DFT-r2SCAN run on Sc5Se2 (C2/c) (remark: metallic, and in good metals electrons carry most of the heat) finished: electronic thermal conductivity LσT at 300 K (Wiedemann–Franz) = 2.7 W/(m·K), bulk/shear modulus ratio = 2.68, speed of longitudinal sound waves = 5.02 km/s, shear wave velocity = 2.51 km/s, Debye-averaged speed of sound = 2.81 km/s, T_D = 299 K, κ_L,min = 0.71 W/(m·K)
DFT-r2SCAN run on In3Nb2Ti4N3 (C2/c) finished: ΔE_f = -1.04 eV/atom
DFT-r2SCAN run on Y3ScMg4 (P4/mmm) finished: logarithmic volume derivative of the magnetic moment = 1.07, bulk modulus B = 45.4 GPa
DFT-r2SCAN run on SnGaMn6C2 (P4/mmm) finished: bulk elastic modulus = 104 GPa
DFT-r2SCAN run on Cr5W4V (P4/mmm) finished: saturation magnetic polarisation J_s = 0.090 T, spin polarization at E_F = -25 %
DFT-r2SCAN run on V4GaTe4Se4 (F-43m) finished: ΔE_f = -0.73 eV/atom
DFT-r2SCAN run on AuPd3La3 (C2/m) finished: first-neighbor distance r(Pd–Au) = 2.74 Å, nearest-neighbour spacing d(Pd–Pd) = 2.79 Å, first-neighbor distance r(La–Pd) = 3.02 Å
DFT-r2SCAN run on CuZr6Te2 (P-62m) finished: electronic density of states N(E_F) with SO coupling = 0.47 per eV per atom